DFT results

Calculations on an O atom (bonded to 1 In and 2 Zn; 2.64 Å from the defect) at an O vacancy holding two H (charge +2; as one H on metal and a hydroxyl; the missing O was bonded to 2 Ga and 1 Zn; nearest metals Ga at 1.8 Å, Zn at 2.0 Å, Ga at 2.7 Å, Zn at 3.1 Å and Zn at 3.6 Å) in amorphous InGaZnO4 of low density (5.24 g/cm³) with HSE06 on r2SCAN geometries (remark: such values missed their lab check; a learned potential made the glass) yield a ¹⁷O C_Q of 4.20 MHz.